First-principles data

YScRuAg (P4mm)
functional: r2SCAN
E_f: -0.47 eV atom⁻¹